Simulation summary

RPBE-D3//r²SCAN+rVV10 run on Hf(NMe2)4 adsorbed on GaN(0001), with three Cl for every four top Ga atoms, coverage 0.95 per nm², intact (remark: not checked against measurements; the gap nearly closes, so it's sensitive to the cell and method; the slab has an unscreened polarization field) finished: adsorption energy (negative if bound) = -0.80 eV
r²SCAN+rVV10 run on CHF3 adsorbed on bare Al(111), coverage 0.91 per nm², intact (remark: this method missed its lab check) finished: adsorption energy (negative if bound) = -0.17 eV
r²SCAN+rVV10 run on TiBr4 adsorbed on H-terminated Si(111), with one H on each top Si atom, coverage 0.87 per nm², intact (remark: not checked against measurements) finished: adsorption energy (negative if bound) = -0.35 eV
RPBE//rev-vdW-DF2 run on MoF5 on tetragonal MoSi2(112), Si-terminated, precovered with N(CH3)2 (3.2 nm⁻²), 1.24 nm² cell (remark: the same calculation in rev-vdW-DF2 missed its lab check on clean surfaces; an adsorbed state may be short-lived; it may split as it lands) finished: adsorption energy E_ads (negative = bound) = -1.25 eV, change in adsorbate binding energy from the clean surface (positive = weakened, negative = strengthened) = 0.48 eV